DFT results

Al₅PdY (space group P4/mmm), neutral interstitial H atom, 28-atom cell, from the pure elements by HSE06 hybrid DFT (remark: doubtful: it includes the strain energy of another functional's geometry) => formation energy 0.19 eV
Ge₂O₈TaY (space group I-4m2), S substituting for O (site 1 of 2), 3.12% S by TM => median energy of the optical transitions 7.980 eV
Bi₆Ca₄O₁₃ (space group Pm), Na substituting for Ca, 1 in 8 by r2SCAN meta-GGA => substitution energy 4.50 eV
Ag₂BaGaGe (space group P4/nmm), (100) face, 9.1 Å film by DFT (PBEsol) => surface energy 0.86 J/m2
1T-TiSe2 (space group P-3m1) by DFT-LDA => density of states within about 0.4 eV of the Fermi level 0.364 states/eV per atom
As₂Ga₃Sb (space group P31m), Ge substituting for As (site 2 of 2), 1 in 12 by r2SCAN+SOC (remark: doubtful: it includes the strain energy of another functional's geometry) => substitution energy 1.00 eV
Br₂Cs₂F₂I₂Ru (space group Fmmm) by SevenNet-0 (machine-learned potential) (remark: doubtful: it relaxed to a cell whose proportions differ from the given one's by over 8%) => volume 35.7 Å³/atom
Tl5Se2I (space group I4/mcm), neutral Tl vacancy (6-fold site), 32-atom cell, from the pure elements by PET-MAD-S 1.6 (machine-learned potential) => formation energy 0.88 eV